Calculated properties

Crystal, Symmetry, Case, Functional, Quadrupole coupling eQVzz/h of ⁷⁵As [MHz], Net spin on the atom (in its Voronoi cell) [electrons]
zinc-blende GaAs, F-43m, "interstitial C, charge 0, spin 1, about Cs symmetry, nucleus: As with 4 Ga at 2.42 to 2.46 Å, 4.92 Å from the atom with the most spin, mean of 2 alike", r2SCAN on HSE06 geometries, 16.1, 0.033